First-principles data

We ran DFT (r2SCAN) on cleavage through a sheet of As on Mo sites in the (100) plane of Mo (Im-3m) (2.52 As per nm² or 1 per 4 primitive cells of the plane, neutral cell, cut between atomic planes 1.58 Å apart) (remark: this method missed its lab check; r2SCAN probably overstates the clean faces' magnetism) and found that its relaxed ΔW_sep per As atom (bulk-to-surface E_seg, negative if embrittling) is -2.54 eV and its relative change in relaxed W_sep vs. the pure crystal is -15.1 %.